Computed values

## monoclinic HfO₂ in P2₁/c, monoclinic, N_O–N_O pair, charge +2, spin 1, on the O site with 3 Hf at a mean 2.08 Å and the O site with 3 Hf at a mean 2.08 Å, about C1 symmetry, nucleus: O with 4 Hf at 2.15 to 2.25 Å, 2.84 Å from the atom with the most spin
DD-PBE0 on HSE06 geometries results
isotropic part of the ¹⁷O hyperfine tensor: -2.18 MHz
¹⁷O axial hyperfine parameter b with A∥ = a + 2b: -1.78 MHz
spin density integrated over the atom's Voronoi cell: 0.023 electrons

## alpha-quartz SiO₂, B_Si–C_O pair, charge 0, spin 1/2, about C1 symmetry, nucleus: O with 1 B at 1.36 Å and 1 Si at 1.62 Å, 2.55 Å from the atom with the most spin
DFT-HSE06 results
isotropic part of the ¹⁷O hyperfine tensor: -8.52 MHz
¹⁷O axial hyperfine parameter b with A∥ = a + 2b: -3.46 MHz
nuclear quadrupole coupling constant of ¹⁷O: -5.31 MHz
nuclear quadrupole coupling asymmetry η: 0.60
spin density integrated over the atom's Voronoi cell: 0.019 electrons
l = 0 projected spin population in the atom's PAW sphere: 0.001 electrons

## InGaZnO₄ in P2/m, monoclinic, Al_Zn–Oᵢ pair, Ga and Zn ordered in rows, charge 0, spin 1/2, about C1 symmetry, nucleus: O with 1 Al at 1.82 Å, 1 Ga at 1.82 Å, 1 O at 2.05 Å and 1 Zn at 2.24 Å, part of the defect, 2.05 Å from the atom with the most spin
PBEsol on HSE06 geometries results
remark: this charge is never the stable one
isotropic part of the ¹⁷O hyperfine tensor: -61.8 MHz
¹⁷O axial hyperfine parameter b with A∥ = a + 2b: -65.5 MHz
spin density integrated over the atom's Voronoi cell: 0.410 electrons

## alpha-Al2O3 in R-3c, interstitial O next to interstitial O, charge +1, spin 1/2, about C1 symmetry, nucleus: O with 1 O at 1.33 Å and 2 Al at 1.82 to 2.16 Å, 1.33 Å from the atom with the most spin
DD-PBE0 on HSE06 geometries results
isotropic part of the ¹⁷O hyperfine tensor: -29.0 MHz
¹⁷O axial hyperfine parameter b with A∥ = a + 2b: -51.0 MHz
nuclear quadrupole coupling constant of ¹⁷O: -15.9 MHz
spin density integrated over the atom's Voronoi cell: 0.258 electrons